Formula; Case; Functional; Remark; Result
clean Cu2O(111) surface; ordered monolayer of the carboxylic acid C11H5F17O2 (R-COOH → RCOO* + H*, R = 1H,1H,2H,2H-perfluorodecyl, H* on a surface anion); rev-vdW-DF2; "this kind of calculation missed its lab check; a non-stoichiometric surface may be more stable; at one density or more, includes a rearrangement of the surface; at one density or more, protons moved, so the layer isn't quite the equation's product; at one density or more, the reference surface relaxed to a lower form"; packing density with the lowest energy per molecule among 1.61, 2.15 and 3.23 3.23 molecules/nm²
bare Mo(110); ordered monolayer of the thiol C11H24S (R-SH → RS* + ½ H2, R = undecyl); optB88-vdW on rev-vdW-DF2 geometries; this kind of calculation missed its lab check; packing density with the lowest energy per molecule among 3.58, 4.09 and 4.77 3.58 molecules/nm²
clean TiN(100) surface; ordered monolayer of the thiol C11H24S (R-SH → RS* + ½ H2, R = undecyl); BEEF-vdW on rev-vdW-DF2 geometries; this kind of calculation missed its lab check; packing density with the lowest energy per molecule among 3.2, 3.74 and 4.48 3.20 molecules/nm²
pristine Ru(0001); ordered monolayer of the carboxylic acid C13H26O2 (R-COOH → RCOO* + ½ H2, R = dodecyl); rev-vdW-DF2; this kind of calculation missed its lab check; packing density with the lowest energy per molecule among 3.97, 4.54 and 5.29 4.54 molecules/nm²
pristine Cu(111); ordered monolayer of the sulfonic acid C6H6O3S (R-SO3H → RSO3* + ½ H2, R = phenyl); BEEF-vdW on rev-vdW-DF2 geometries; this kind of calculation missed its lab check; packing density with the lowest energy per molecule among 3.64, 4.55 and 5.21 4.55 molecules/nm²
pristine m-HfO2(001); ordered monolayer of the alcohol C8H18O (R-OH → RO* + H*, R = octyl, H* on a surface anion); optB88-vdW on rev-vdW-DF2 geometries; this kind of calculation missed its lab check; packing density with the lower energy per molecule (2.53 vs. 3.79) 2.53 molecules/nm²
adsorbate-free α-Al2O3(0001); ordered monolayer of the phosphonic acid C18H39O3P (R-PO(OH)2 → RPO3H* + H*, R = octadecyl, H* on a surface anion); optB88-vdW on rev-vdW-DF2 geometries; "this kind of calculation missed its lab check; at one density or more, protons moved, so the layer isn't quite the equation's product; at one density or more, includes a rearrangement of the surface"; packing density with the lowest energy per molecule among 2.56, 3.41 and 5.11 2.56 molecules/nm²
clean (101) facet of anatase-phase TiO2; ordered monolayer of the thiol C11H22S (R-SH → RS* + H*, R = undec-10-enyl, H* on a surface anion); rev-vdW-DF2; "this kind of calculation missed its lab check; at one density or more, protons moved, so the layer isn't quite the equation's product"; packing density with the lowest energy per molecule among 2.58, 3.45 and 5.17 2.58 molecules/nm²
pristine W(110); ordered monolayer of the thiol C8H18S (R-SH → RS* + ½ H2, R = octyl); BEEF-vdW on rev-vdW-DF2 geometries; this kind of calculation missed its lab check; packing density with the lowest energy per molecule among 3.54, 4.04 and 4.72 3.54 molecules/nm²